DFT results

- vacancy on the Si sublattice near the nitrided SiO2/4H-SiC interface on the polar faces, 0.6 Å into the 4H-SiC from interface 1, the Si face, (0001), of 4H-SiC against nitrided SiO2, at a site bonded to 3 C + 1 N: HSE06 hybrid DFT (remark: one site in one model; this method missed its lab check) ε_vert(-2 → -3) − E_VBM of 4H-SiC 3.38 eV, E(q = -3, geometry of q = -2) − E(q = -3, relaxed geometry) 0.40 eV, ε_vert(-3 → -2) − E_VBM of 4H-SiC 2.58 eV, E(q = -2, geometry of q = -3) − E(q = -2, relaxed geometry) 0.40 eV, configuration coordinate displacement ΔQ for the -2/-3 transition 1.1 amu^½ Å